First-principles data

H out-diffusion at the Si/Ti-terminated Ti5Si3(0001) surface (2.1 H atoms/nm², from its most stable site 2.15 to 4.3 Å deep to that up to 2.15 Å deep, no tunneling) was studied in r2SCAN+rVV10 + harmonic transition-state theory on rescaled rev-vdW-DF2 geometries and vibrations (remark: not checked against measurements; the slab may have a lower magnetic state), where its log10 of the rate constant in s⁻¹ (200 °C) equals 7.4, its log10 of the rate constant in s⁻¹ (300 °C) equals 8.4 and its log10 of the rate constant in s⁻¹ (400 °C) equals 9.0.
Within r2SCAN+rVV10 + harmonic transition-state theory on rescaled rev-vdW-DF2 geometries and vibrations, inward migration of H at Si-terminated C49-TiSi2(021) (axes a < c < b, the most weakly bound atom of an adsorbed layer of 9.8 H atoms/nm² (8 per cell), with the others left on the surface, from its most stable site on the surface to that up to 2.37 Å deep, no tunneling) (remark: not checked against measurements; the real surface would probably be partly covered by its own adatoms) is found to have a log10 of the rate constant in s⁻¹ (200 °C) of 0.9, a log10 of the rate constant in s⁻¹ (300 °C) of 3.0 and a log10 of the rate constant in s⁻¹ (400 °C) of 4.5.
Within r2SCAN+rVV10 + harmonic transition-state theory on rescaled rev-vdW-DF2 geometries and vibrations, outward migration of nitrogen at Pt(111) (the most weakly bound atom of an adsorbed layer of 10.6 N atoms/nm² (5 per cell), with the others left on the surface, from its most stable site up to 2.15 Å deep to that on the surface) (remark: not checked against measurements) is found to have a log10 of the rate constant in s⁻¹ (200 °C) of -3.1, a log10 of the rate constant in s⁻¹ (300 °C) of -0.3 and a log10 of the rate constant in s⁻¹ (400 °C) of 1.7.
The reaction Si-O + H2 → Si-H + H-O of one molecule with one Si-O bond in Hf2Si2O5N2 in the amorphous state (at one 1.63 Å bond picked for a low product, with the attacked Si bonded to 1 O and 3 N, and the leaving O to 1 Si and 2 Hf at angles of 123° and 126° to the bond) was studied in transition-state theory on r2SCAN+rVV10 (remark: not checked against measurements; a learned potential made the glass; may be several orders of magnitude too high; the search is unsure in glasses with a metal; the highest of 2 saddles; a higher saddle may lie on the way; no tunnelling or back reaction), where its log10 of the rate constant in s⁻¹ (once the molecule is beside the bond, 25 °C) equals -52.7 and its log10 of the rate per bond in s⁻¹ (in equilibrium with the gas at 1 bar, 25 °C) equals -55.6.
The reaction B-N + HBr → B-Br + H-N of one molecule with one B-N bond in a-BN with sp² hybridization (at one 1.44 Å bond picked as typical, with the attacked B bonded to 3 N, and the leaving N to 3 B at angles of 110° and 119° to the bond) was studied in transition-state theory on r2SCAN+rVV10 (remark: not checked against measurements; the glass is a bond-switching model; may be several orders of magnitude too high; the highest of 3 saddles; no tunnelling or back reaction), where its log10 of the rate constant in s⁻¹ (once the molecule is beside the bond, 25 °C) equals -26.1 and its log10 of the rate per bond in s⁻¹ (in equilibrium with the gas at 1 bar, 25 °C) equals -42.7.
inward hopping of N atoms at the RhAl(110) surface with Al/Rh termination (1.3 N atoms/nm², from its most stable site on the surface to that up to 2.15 Å deep) was studied in BEEF-vdW + harmonic transition-state theory on rescaled rev-vdW-DF2 geometries and vibrations (remark: not checked against measurements), where its log10 of the rate constant in s⁻¹ (200 °C) equals -7.6, its log10 of the rate constant in s⁻¹ (300 °C) equals -4.1 and its log10 of the rate constant in s⁻¹ (400 °C) equals -1.6.
The reaction Si-O + HCl → Si-Cl + H-O of one molecule with one Si-O bond in bond-switching model of amorphous SiO2 at normal density (at one 1.62 Å bond picked as typical, with the attacked Si bonded to 4 O, and the leaving O to 2 Si at an angle of 127° to the bond) was studied in transition-state theory on r2SCAN+rVV10 (remark: not checked against measurements; the glass is a bond-switching model; may be several orders of magnitude too high; the highest of 2 saddles; rough, as the saddle's unstable mode wasn't resolved; no tunnelling or back reaction), where its log10 of the rate constant in s⁻¹ (once the molecule is beside the bond, 25 °C) equals -27.3 and its log10 of the rate per bond in s⁻¹ (in equilibrium with the gas at 1 bar, 25 °C) equals -29.3.
Within transition-state theory on r2SCAN+rVV10, the reaction La-O + CH3OH → La-OCH3 + H-O of one molecule with one La-O bond in La2Si2O7 in the amorphous state (at one 2.64 Å bond picked as typical, with the attacked La bonded to 8 O, and the leaving O to 1 Si and 3 La at angles of 94°, 98° and 113° to the bond) (remark: not checked against measurements; a learned potential made the glass; other bonds change too; the search is unsure in glasses with a metal; no tunnelling or back reaction) is found to have a log10 of the rate constant in s⁻¹ (once the molecule is beside the bond, 400 °C) of 4.9, a log10 of the rate per bond in s⁻¹ (in equilibrium with the gas at 1 bar, 400 °C) of -11.1, a log10 of the rate constant in s⁻¹ (once the molecule is beside the bond, 900 °C) of 8.6 and a log10 of the rate per bond in s⁻¹ (in equilibrium with the gas at 1 bar, 900 °C) of -4.8.
B diffusion toward the bulk at the (111) face of Ni in its ferromagnetic state (2.1 B atoms/nm², from its most stable site on the surface to that up to 2.15 Å deep) was studied in BEEF-vdW + harmonic transition-state theory on rescaled rev-vdW-DF2 geometries and vibrations (remark: not checked against measurements), where its log10 of the rate constant in s⁻¹ (200 °C) equals 4.1, its log10 of the rate constant in s⁻¹ (300 °C) equals 5.7 and its log10 of the rate constant in s⁻¹ (400 °C) equals 6.8.
The reaction Si-C + HBr → Si-Br + H-C of one molecule with one Si-C bond in amorphous Si40C44H60 (SiC:H, [H] = 42 at.%) (at one 1.9 Å bond picked for a low transition state, with the attacked Si bonded to 4 C, and the leaving C to 4 Si at angles of 84°, 104° and 136° to the bond) was studied in transition-state theory on r2SCAN+rVV10 (remark: not checked against measurements; the glass is a bond-switching model; may be several orders of magnitude too high; the highest of 2 saddles; the molecule is no longer intact at the start; rough, as the saddle's unstable mode wasn't resolved; no tunnelling or back reaction), where its log10 of the rate constant in s⁻¹ (once the molecule is beside the bond, 25 °C) equals 2.8.
penetration of atomic hydrogen into the aluminum-terminated (110) surface of Al3Ti (the most weakly bound atom of an adsorbed layer of 10.0 H atoms/nm² (7 per cell), with the others left on the surface, from its most stable site up to 2.15 Å deep to that 2.15 to 5 Å deep, no tunneling) was studied in RPBE + harmonic transition-state theory on rescaled rev-vdW-DF2 geometries and vibrations (remark: not checked against measurements), where its log10 of the rate constant in s⁻¹ (200 °C) equals 2.9, its log10 of the rate constant in s⁻¹ (300 °C) equals 4.7 and its log10 of the rate constant in s⁻¹ (400 °C) equals 6.0.
Within rev-vdW-DF2 + harmonic transition-state theory, inward H transport at the tetragonal MoSi2(110) surface terminated by both Mo and Si (the most weakly bound atom of an adsorbed layer of 9.3 H atoms/nm² (5 per cell), with the others left on the surface, from its most stable site on the surface to that up to 2.15 Å deep, no tunneling) (remark: not checked against measurements; metastable, as a structure with two adatoms bonded lies lower) is found to have a log10 of the rate constant in s⁻¹ (200 °C) of -0.7, a log10 of the rate constant in s⁻¹ (300 °C) of 1.7 and a log10 of the rate constant in s⁻¹ (400 °C) of 3.4.